DFT results

Ta$_4$SbS$_7$ (P$\bar{3}$m1, #164), distant pair
functional: DFT (LDA)
average DOS within approximately ±0.4 eV of the Fermi level: 0.705 states/eV per atom

SrCaSiO$_4$ (P2$_1$/m, #11), Al on the Si site (Al$_{\mathrm{Si}}$), substituted fraction x = 1/4
functional: PBEsol+SOC
total magnetic moment per cell: 1 μ_B
maximum atom-resolved spin moment: 0.492 μ_B
largest absolute orbital contribution to an atom's magnetic moment: 0.001 μ_B

Co$_3$Si (I4/mmm, #139), As on the Si site (As$_{\mathrm{Si}}$), substituted fraction x = 1/8
functional: DFT-PBEsol
average DOS within approximately ±0.4 eV of the Fermi level: 1.254 states/eV per atom
spin polarisation near the Fermi level: -25.04 %
total magnetic moment per cell: 20.26 μ_B
maximum atom-resolved spin moment: 1.229 μ_B

Hf$_4$PtSe$_6$Te$_4$ (P3m1, #156), neutral Se monovacancy (V$_{\mathrm{Se}}$) (site 2 of 6), 45 atoms/cell
functional: rVV10
average DOS within approximately ±0.4 eV of the Fermi level: 0.328 states/eV per atom

HfTiSe$_2$Te$_2$ (P$\bar{3}$m1, #164), neutral Se antisite on the Te site (Se$_{\mathrm{Te}}$), 54 atoms/cell
functional: HSE06+D3(BJ)
average DOS within approximately ±0.4 eV of the Fermi level: 0.304 states/eV per atom

Fe2Ni3 (C2/m)
functional: DFT-r2SCAN
average DOS within approximately ±0.4 eV of the Fermi level: 0.727 states/eV per atom
spin polarisation near the Fermi level: -62.58 %
polycrystalline shear modulus in the Voigt-Reuss-Hill approximation: 73.38 GPa
Hill-averaged Young's modulus: 196.0 GPa
maximum atom-resolved spin moment: 3.052 μ_B
VRH Poisson's ratio: 0.336

CsRbAg$_6$S$_4$ (C2/m, #12)
functional: DFT-PBEsol
static dielectric constant ε$_0$: 8.0

SnGe$_3$ (100) surface (P2/m, #10), H-capped slab of thickness 13.6 Å
functional: DFT-PBEsol
average DOS within approximately ±0.2 eV of the Fermi level: 0.026 states/eV per atom